DFT results

Task: estimate the HSE06 ΔSCF on r²SCAN+rVV10 geometries result for a surface Zr atom (bonded to 6 O, and to O of the adsorbate; 1.3 Å below the adsorbate-free surface's top heavy atom) beside intact adsorbed H2O on hydroxylated ($\bar{1}$11) face of monoclinic-phase ZrO$_2$ bearing 4.5 bridging OH groups per square nanometer (adsorbate coverage of 0.75 per nm²) (remark: its lab check passed, but had no case like this; its calibration, in a metal, may not carry over; a bond of the surface opens; less sure for a transition metal in a compound).
Answer: E$_B$(Zr 3d5/2) (adsorbate-free surface E$_{vac}$ = 0, calibrated to one experimental line) 186.48 eV